DFT results

Calculations on the etch step (*O)SiF3 + HF(g) → *OH + SiF4(g) (HF breaking the last Si-O back bond, with a neighbouring group of the surface as the proton's relay; once the site has reacted with 1 HF) on amorphous SiO2 (4.1 OH/nm²) (starting geometry around one Si atom: Si-F bonds of 1.56, 1.57 and 1.57 Å, Si-O bond of 1.59 Å, in a cell of 1.45 nm²) with ωB97M-V//r²SCAN+rVV10 with a CCSD(T) cluster correction (remark: not checked against measurements; a better way to the gas may need less; one patch of a glass that a learned potential made; one site of one small amorphous model; the surface is metastable, as it has a lower form) yield an energy to desorb the gaseous product of 0.32 eV. Calculations on the gas-phase reaction HfCl4 + cyclo[OSiH2OSiH2] → Hf(OSiH2OSiH2Cl)Cl3 (second reactant: a molecular model of a siloxane ring of two Si; surface modeled: silica) with transition-state theory with Eckart tunneling on r²SCAN-D4//ωB97X-D3(BJ) (remark: not checked against measurements; overstated, as the saddle lies below the reactants) yield a log10 rate constant (cm3 molecule-1 s-1, 100 °C, high-P limit) of -9.6, a log10 rate constant (cm3 molecule-1 s-1, 200 °C, high-P limit) of -9.8, a log10 rate constant (cm3 molecule-1 s-1, 300 °C, high-P limit) of -10.2 and a log10 rate constant (cm3 molecule-1 s-1, 400 °C, high-P limit) of -10.7. Calculations on Mg on In's site at the intrinsic stacking fault on (111) in InSb [F-43m] (charge -1) with HSE06 on r²SCAN geometries (VASP) (remark: not checked against measurements; uncertain by about 0.005 eV from the potential step across the fault) yield a dopant segregation energy at the site closest to the fault plane, taken from the side of the polar fault with the lower dopant energy, negative values meaning segregation is favored of -0.003 eV and a dopant segregation energy at the most favorable site near the fault, taken from the side of the polar fault with the lower dopant energy, negative values meaning segregation is favored of -0.012 eV. With r2SCAN, we obtain for amorphous Ru46W28N26 (a-Ru46W28N26) (NM calculation, pair cutoffs r_i + r_j + 0.45 Å from covalent radii) (remark: a learned potential made the glass) an average number of Ru atoms in the first coordination shell of W of 7.18 and an average W–W coordination number of 4.00. Calculations on a free-standing (100) slab of polar orthorhombic (Pca21) Hf0.5Zr0.5O2 with 6 cation layers (polarization along the c axis, alternating Hf/Zr layers, coverage of 2 HF per 26 Å² on each surface) with r²SCAN+rVV10 (remark: not checked against measurements) yield an interlayer spacing between cation layers 1 and 2 (numbered from the positively polarized surface) of 2.632 Å, an interlayer spacing between cation layers 2 and 3 (numbered from the positively polarized surface) of 2.623 Å, an interlayer spacing between cation layers 3 and 4 (numbered from the positively polarized surface) of 2.624 Å, an interlayer spacing between cation layers 4 and 5 (numbered from the positively polarized surface) of 2.624 Å and an interlayer spacing between cation layers 5 and 6 (numbered from the positively polarized surface) of 2.636 Å. With r2SCAN, we obtain for NiSi [Pnma] (MnP-type structure, axes b < a < c, in tension along [010], other stresses relaxed) a transverse strain perpendicular to the loading direction and to [100] at 18.8% tensile strain of -14.4 % and a transverse strain perpendicular to the loading direction and to [100] at 20% tensile strain of -15.4 %. With r2SCAN, we obtain for an O atom (bonded to 1 In, 1 Ga and 2 Zn; to 2 In and 2 Zn without the defect; 3.47 Å from the defect) at an O vacancy holding one H (charge +1; as H on metal; the missing O was bonded to 1 In, 1 Ga and 2 Zn; nearest metals Ga at 1.9 Å, Zn at 2.0 Å, In at 2.1 Å, Zn at 2.6 Å and Ga at 3.5 Å) in a-InGaZnO4 model prepared by cooling at 270 K/ps (remark: not checked against measurements; a learned potential made the glass; without the cell's charged background, about 0.2 eV higher per unit of positive charge; with the core hole its sign may differ) an initial-state O 1s binding energy relative to the average for oxygen in the defect-free film of 0.11 eV and an initial-state oxygen 1s core-electron binding energy minus that of the same atom without the defect of 0.39 eV. Calculations on the reactant complex of the gas-phase ligand exchange Ru(dmpd)2 + Al(CH3)3 → Ru(dmpd)(CH3) + Al(dmpd)(CH3)2 (singlet; dmpd: 2,4-dimethylpentadienyl) with PBE0-D3(BJ)//ωB97X-D3(BJ) (remark: not checked against measurements) yield a relative enthalpy ΔH at 298 K (isolated reactants taken as zero) of -32.6 kJ mol⁻¹. Calculations on the Pt vacancy (V_{Pt}) in Pt2Si [I4/mmm, #139] with r²SCAN + dilute-defect thermodynamics with r²SCAN vibrations (remark: this method missed its lab check on diffusion in compounds) yield a log10 c_eq (per lattice site) at 400 °C, stoichiometric composition of -9.0, a log10 of the equilibrium defect concentration per lattice site at 400 °C with 0.2 at.% excess Pt of -12.4 and a log10 of the equilibrium defect concentration per lattice site at 400 °C with 0.2 at.% excess Si of -3.0. Calculations on a surface Ti atom (bonded to 5 N, and to Si of the adsorbate; level with the adsorbate-free surface's top heavy atom) beside intact adsorbed SiH2I2 on bare TiN(100) (coverage 0.86 per nm²) with r²SCAN+rVV10 (remark: partly dissociated, with a bond stretched by over 18%) yield a minimum bond distance r_min(Ti–N) of 2.12 Å, a max. Ti-N bond distance of 2.14 Å and a d(Ti–Si_ads) of 2.66 Å. Calculations on the gas-phase reaction ZrCl3(NEtMe) → ZrCl2(NEtMe) + Cl with a collision-limit estimate on ωB97M-V//PBE0-D3(BJ) (remark: not checked against measurements) yield a log10(k∞,max/s⁻¹) at 200 °C of -37.1, a log10(k∞,max/s⁻¹) at 300 °C of -27.7 and a log10(k∞,max/s⁻¹) at 400 °C of -21.1. Calculations on CHCHCCHCH adsorbed on the Cu (111) facet with rev-vdW-DF2 yield an adsorbate net charge from Bader charge analysis of -1.14 e, a ΔWF on adsorption, 0.9 nm² per adsorbate of -0.55 eV and a highest harmonic vibrational frequency of the adsorbate of 2948 cm-1. With optB88-vdW//rev-vdW-DF2, we obtain for HN(CH3)2_ad → N(CH3)2_ad + H_ad on IrSi (011) (Si-terminated, axes b < a < c) (remark: not checked against measurements) a reaction energy with each species adsorbed separately of 0.21 eV. With r²SCAN+rVV10, we obtain for P21/c ZrO2 with 6.25% of the cations replaced by Sb, charge-balanced by O vacancies at 1.56% site concentration (fully relaxed, single Zr30Sb2O63 SQS) a lattice parameter β of the monoclinic cell of 98.9 ° and a cell volume per cation of 35.34 Å^3. Calculations on a C atom (bonded to H, O and 2 C; one of 3 alike) of gaseous triisopropoxooxovanadium (VO(OiPr)3) (isolated molecule) with r²SCAN on r²SCAN+rVV10 geometries yield a ground-state partial charge on C from Bader analysis of 0.55 e and a QTAIM charge of C in the presence of the core hole, including the hole's charge of -0.55 e. With r²SCAN ΔSCF on r²SCAN+rVV10 geometries, we obtain for a C atom (bonded to N and 2 C, and to Rh of the surface; one of 2 alike) of intact adsorbed benzotriazole on uncovered (111) face of rhodium (adsorbed at an areal density of 1.01/nm²) (remark: its lab check passed, but had no case like this) a C 1s binding energy (referenced to the Fermi level, calibrated to one measured line) of 285.34 eV. Calculations on GaN (wurtzite), Ca content 16.7% and Hf content 16.7% of cation sites (fully relaxed, single Ga32Ca8Hf8N48 SQS) with LDA (remark: not checked against measurements) yield a static dielectric constant in the c-plane, strain-clamped of 11.35 and an ε_33^S (static) of 13.70. With RPBE//rev-vdW-DF2, we obtain for the reaction CH3C(CH)CHC(CH3)CH2O* + O* → CH3C(C)CHC(CH3)CH2O* + OH* on Ru(10-11) (remark: not checked against measurements) a reaction energy with each species adsorbed separately of 0.15 eV. Calculations on the reaction Ir(hfac)* + O* → Ir(CF3C(O)CC(CF3)O)* + OH* on Ir(211) (hfac: hexafluoroacetylacetonate) with RPBE//rev-vdW-DF2 yield a ΔE‡ from the separately adsorbed reactants of 1.36 eV. With RPBE//rev-vdW-DF2, we obtain for the reaction Al(N(CH3)2)2Br* → Al(N(CH3)2)Br* + N(CH3)2* on Al-terminated γ-TiAl(110) a transition-state energy relative to the adsorbed reactant of 0.78 eV and an E_TS − E(gas-phase reactant) of -0.62 eV. With r²SCAN+rVV10, we obtain for Bi-doped anatase TiO2 with 2 Bi substituting for Ti and 1 oxygen vacancy per 12 formula units (minimum-energy configuration among those examined, symmetry P1, at zero applied stress) (remark: not checked against measurements; the anatase cell is partly reconstructed) a lattice constant along the shortest axis of 3.540 Å, a length of the intermediate cell axis of 3.656 Å, a longest lattice parameter of 11.280 Å, a unit-cell volume per formula unit (V/Z) of 36.36 Å^3 and a maximum atomic offset with respect to the ideal structure of 1.09 Å. With ωB97M-V//ωB97X-D3(BJ), we obtain for the gas-phase dissociation CHFI⁻ → CFI⁻ + H (remark: not checked against measurements) a D(0 K) of 3.33 eV. With r²SCAN+SOC + Boltzmann transport with a constant mean free path, we obtain for Ga3PdSr [Cmcm, #63] (structure optimized with r2SCAN, axes chosen so that b > a > c) (remark: the same calculation in r2SCAN missed its lab check) a single-band carrier concentration at 295 K from the absolute value of the mean R_H of 3.63 ×10²² cm⁻³ and a μ_H/λ at 295 K (mean free path λ in nm) of 0.794 cm2/V·s. With r²SCAN-D4//ωB97X-D3(BJ), we obtain for the gas-phase dissociation AlCl(NMe2)2 → AlCl(NMe2) + NMe2 (remark: not checked against measurements) a bond dissociation energy at 0 K of 3.56 eV. Calculations on a 6-layer stack of WS2 in AbA BcB CaC AbA BcB CaC stacking (sites lettered from the bottom, anions in capitals) with optB86b-vdW (remark: not checked against measurements) yield a perpendicular separation of neighbouring atomic planes across the gap between layers 1 and 2 from the bottom of 3.067 Å, a perpendicular separation of neighbouring atomic planes across the gap between layers 2 and 3 from the bottom of 3.065 Å, a perpendicular separation of neighbouring atomic planes across the gap between layers 3 and 4 from the bottom of 3.065 Å, a perpendicular separation of neighbouring atomic planes across the gap between layers 4 and 5 from the bottom of 3.065 Å and a perpendicular separation of neighbouring atomic planes across the gap between layers 5 and 6 from the bottom of 3.067 Å. Calculations on the gas-phase ion-pair formation e⁻ + TaF5(SMe2) → TaF5⁻ + Me2S⁺ + e⁻ with ωB97M-V//ωB97X-D3(BJ) (remark: not checked against measurements) yield a thermochemical threshold at 0 K of 8.37 eV. With DD-r²SCAN, we obtain for a nitrogen–aluminum divacancy (V_{N}–V_{Al}) in wurtzite AlN (lowest-energy structure taken separately for each charge) (remark: not checked against measurements) an ε(0/-) − E_v of 2.73 eV, a pressure derivative of the (0/-1) level position above the valence-band maximum of -23 meV/GPa and a ∂(E_CBM − ε(0/-1))/∂P of 67 meV/GPa. With ωB97X-D3(BJ), we obtain for the homogeneous gas reaction in which MoOCl4 and Al(CH3)3 swap ligands to yield MoO(CH3)Cl3 and Al(CH3)2Cl an entropy change at 298 K and 1 bar from the separated reactants to the singlet activated complex of step 2 of 2 of -189.6 J/(mol K) and a ZPE correction to the TS enthalpy relative to the isolated reactants (singlet surface, step 2 of 2) of 8.2 kJ mol⁻¹. Calculations on Al(CH3CH(CH2)CH3)(CH3) adsorbed on Al-terminated Al3Ti(110) with optB88-vdW//rev-vdW-DF2 (remark: the same calculation in rev-vdW-DF2 missed its lab check; some starts fell apart, so it may be short-lived) yield an E_f [reference phases: Al(s), CH4(g), H2(g)] of 2.10 eV. Calculations on a free-standing (110) slab of polar orthorhombic (Pca21) HfO2 with 8 cation layers (polar axis: c, biaxial strain: -3%, adsorbates: none) with LDA on r²SCAN+rVV10 geometries (remark: not checked against measurements; it may have no barrier to the lower form; only metastable) yield a surface formation energy (mean of both faces, relative to the equally strained crystal) of 2.06 J/m2, a ΔE vs. unstrained bulk m-phase (P21/c) of 644.4 meV per cation and an unsigned vacuum potential jump ΔV_vac between opposite faces of 0.01 eV. Calculations on gaseous ZrBr (name: zirconium monobromide) with ωB97M-V//ωB97X-D3(BJ) (remark: a ground state's spin is unsure) yield a spin multiplicity of the ground state of 4. Calculations on the reaction Ti(CH3)2* + H* → Ti(CH3)* + CH4* on Si-terminated C49-TiSi2(021) (axes a < c < b) with harmonic transition-state theory on optB88-vdW//rev-vdW-DF2 (remark: the same calculation in rev-vdW-DF2 missed its lab check on barriers; a bond is so stretched that an adsorbate may be little more than its pieces; the barrier may be far too high, as the path may not begin at the reactant's lowest pose; the path may not begin at the reactant's pose) yield a lg(k_f/s⁻¹) at 200 °C, site-normalised, unit coverages of 2.2, a lg(k_f/s⁻¹) at 300 °C, site-normalised, unit coverages of 4.3 and a lg(k_f/s⁻¹) at 400 °C, site-normalised, unit coverages of 5.7.